First-principles data

According to AMSET without the carriers' screening of phonons (r2SCAN's bands fitted to HSE06's, with spin-orbit coupling), ordered CuIn0.5Al0.5SeS (P1) has an AMSET-calculated electron mobility μe at 600 K of 149 cm²/(V s), a maximum n-type power factor at 600 K (AMSET) of 6.1 μW/(cm K²), a Seebeck coefficient calculated with AMSET at 600 K and an electron concentration of 10¹⁹ cm⁻³ of -186 uV/K, a maximum figure of merit zT under electron doping at 600 K using an assumed lattice thermal conductivity of 0.30, an electron mobility μe at 600 K along the second-highest-mobility axis (AMSET) of 154 cm²/(V s) and a polar optical phonon scattering rate of electrons in the pure crystal at 600 K of 53.9 per ps. According to AMSET without the carriers' screening of phonons (r2SCAN's bands fitted to HSE06's, with spin-orbit coupling), Cd2SSe2Zn (Cmc21) has an AMSET-calculated electron mobility μe at 600 K of 116 cm²/(V s), a maximum n-type power factor at 600 K (AMSET) of 3.8 μW/(cm K²), a Seebeck coefficient calculated with AMSET at 600 K and an electron concentration of 10¹⁹ cm⁻³ of -160 uV/K, a maximum figure of merit zT under electron doping at 600 K using an assumed lattice thermal conductivity of 0.19, an electron mobility μe at 600 K along the second-highest-mobility axis (AMSET) of 116 cm²/(V s) and a polar optical phonon scattering rate of electrons in the pure crystal at 600 K of 92.5 per ps. According to AMSET without the carriers' screening of phonons (r2SCAN's bands fitted to HSE06's, with spin-orbit coupling), HgGa4As4Se (R3m) has an AMSET-calculated electron mobility μe at 600 K of 906 cm²/(V s), a maximum n-type power factor at 600 K (AMSET) of 7.4 μW/(cm K²), a Seebeck coefficient calculated with AMSET at 600 K and an electron concentration of 10¹⁹ cm⁻³ of -92 uV/K, a maximum figure of merit zT under electron doping at 600 K using an assumed lattice thermal conductivity of 0.34, an electron mobility μe at 600 K along the second-highest-mobility axis (AMSET) of 949 cm²/(V s) and a polar optical phonon scattering rate of electrons in the pure crystal at 600 K of 25.1 per ps. According to AMSET without the carriers' screening of phonons (r2SCAN's bands fitted to HSE06's, with spin-orbit coupling), Bi2MgTe4 (R-3m) has an AMSET-calculated electron mobility μe at 600 K of 80 cm²/(V s), a maximum n-type power factor at 600 K (AMSET) of 6.6 μW/(cm K²), a Seebeck coefficient calculated with AMSET at 600 K and an electron concentration of 10¹⁹ cm⁻³ of -187 uV/K, a maximum figure of merit zT under electron doping at 600 K using an assumed lattice thermal conductivity of 0.22, an electron mobility μe at 600 K along the second-highest-mobility axis (AMSET) of 116 cm²/(V s) and a polar optical phonon scattering rate of electrons in the pure crystal at 600 K of 98.0 per ps. According to AMSET without the carriers' screening of phonons (r2SCAN's bands fitted to HSE06's, with spin-orbit coupling), Ba2GeP2 (P21/c) has an AMSET-calculated electron mobility μe at 600 K of 15 cm²/(V s), a maximum n-type power factor at 600 K (AMSET) of 9.9 μW/(cm K²), a Seebeck coefficient calculated with AMSET at 600 K and an electron concentration of 10¹⁹ cm⁻³ of -399 uV/K, a maximum figure of merit zT under electron doping at 600 K using an assumed lattice thermal conductivity of 0.45, an electron mobility μe at 600 K along the second-highest-mobility axis (AMSET) of 17 cm²/(V s) and a polar optical phonon scattering rate of electrons in the pure crystal at 600 K of 173.5 per ps. According to AMSET without the carriers' screening of phonons (r2SCAN's bands fitted to HSE06's, with spin-orbit coupling), AgAlGeTe4 (I-4) has an AMSET-calculated electron mobility μe at 600 K of 75 cm²/(V s), a maximum n-type power factor at 600 K (AMSET) of 9.8 μW/(cm K²), a Seebeck coefficient calculated with AMSET at 600 K and an electron concentration of 10¹⁹ cm⁻³ of -282 uV/K, a maximum figure of merit zT under electron doping at 600 K using an assumed lattice thermal conductivity of 0.45, an electron mobility μe at 600 K along the second-highest-mobility axis (AMSET) of 61 cm²/(V s) and a polar optical phonon scattering rate of electrons in the pure crystal at 600 K of 49.2 per ps. At the AMSET without the carriers' screening of phonons (r2SCAN's bands fitted to HSE06's, with spin-orbit coupling) level, Li3Sb (P63/mmc) shows an AMSET-calculated electron mobility μe at 600 K of 66 cm²/(V s), a maximum n-type power factor at 600 K (AMSET) of 10.3 μW/(cm K²), a Seebeck coefficient calculated with AMSET at 600 K and an electron concentration of 10¹⁹ cm⁻³ of -276 uV/K, a maximum figure of merit zT under electron doping at 600 K using an assumed lattice thermal conductivity of 0.43, an electron mobility μe at 600 K along the second-highest-mobility axis (AMSET) of 59 cm²/(V s) and a polar optical phonon scattering rate of electrons in the pure crystal at 600 K of 95.0 per ps. At the AMSET without the carriers' screening of phonons (r2SCAN's bands fitted to HSE06's, with spin-orbit coupling) level, MgZn4S5 (P3m1) shows an AMSET-calculated electron mobility μe at 600 K of 64 cm²/(V s), a maximum n-type power factor at 600 K (AMSET) of 2.7 μW/(cm K²), a Seebeck coefficient calculated with AMSET at 600 K and an electron concentration of 10¹⁹ cm⁻³ of -187 uV/K, a maximum figure of merit zT under electron doping at 600 K using an assumed lattice thermal conductivity of 0.14, an electron mobility μe at 600 K along the second-highest-mobility axis (AMSET) of 70 cm²/(V s) and a polar optical phonon scattering rate of electrons in the pure crystal at 600 K of 103.9 per ps. According to AMSET without the carriers' screening of phonons (r2SCAN's bands fitted to HSE06's, with spin-orbit coupling), BeCuGaSe3 (I-42d) (temperature: 600, bands: hse06, carriers: electrons, doping: 19) has an AMSET-calculated electron mobility μe at 600 K of 161 cm²/(V s), an electron mobility μe at 600 K along the second-highest-mobility axis (AMSET) of 185 cm²/(V s), a fraction of electron scattering due to polar phonons in the pure crystal at 600 K of 93 %, a polar optical phonon scattering rate of electrons in the pure crystal at 600 K of 43.5 per ps, an AMSET-calculated mobility at 600 K for an electron concentration of 10¹⁹ cm⁻³ of 98 cm²/(V s) and an electrical conductivity at an electron concentration of 10¹⁹ cm⁻³ and 600 K (AMSET) of 157 S/cm. According to AMSET without the carriers' screening of phonons (r2SCAN's bands fitted to HSE06's, with spin-orbit coupling), AgAsGa2Se2 (I-4m2) has an AMSET-calculated electron mobility μe at 600 K of 398 cm²/(V s), a maximum n-type power factor at 600 K (AMSET) of 7.2 μW/(cm K²), a Seebeck coefficient calculated with AMSET at 600 K and an electron concentration of 10¹⁹ cm⁻³ of -134 uV/K, a maximum figure of merit zT under electron doping at 600 K using an assumed lattice thermal conductivity of 0.34, an electron mobility μe at 600 K along the second-highest-mobility axis (AMSET) of 446 cm²/(V s) and a polar optical phonon scattering rate of electrons in the pure crystal at 600 K of 34.8 per ps. At the AMSET without the carriers' screening of phonons (r2SCAN's bands fitted to HSE06's, with spin-orbit coupling) level, ordered Mg0.25Cd0.5Zn0.25Se (I-4) shows an AMSET-calculated electron mobility μe at 600 K of 105 cm²/(V s), a maximum n-type power factor at 600 K (AMSET) of 3.6 μW/(cm K²), a Seebeck coefficient calculated with AMSET at 600 K and an electron concentration of 10¹⁹ cm⁻³ of -165 uV/K, a maximum figure of merit zT under electron doping at 600 K using an assumed lattice thermal conductivity of 0.18, an electron mobility μe at 600 K along the second-highest-mobility axis (AMSET) of 103 cm²/(V s) and a polar optical phonon scattering rate of electrons in the pure crystal at 600 K of 97.2 per ps. According to AMSET without the carriers' screening of phonons (r2SCAN's bands fitted to HSE06's, with spin-orbit coupling), chalcopyrite silver gallium disulfide has an AMSET-calculated electron mobility μe at 600 K of 104 cm²/(V s), a maximum n-type power factor at 600 K (AMSET) of 4.5 μW/(cm K²), a Seebeck coefficient calculated with AMSET at 600 K and an electron concentration of 10¹⁹ cm⁻³ of -188 uV/K, a maximum figure of merit zT under electron doping at 600 K using an assumed lattice thermal conductivity of 0.23, an electron mobility μe at 600 K along the second-highest-mobility axis (AMSET) of 100 cm²/(V s) and a polar optical phonon scattering rate of electrons in the pure crystal at 600 K of 70.8 per ps.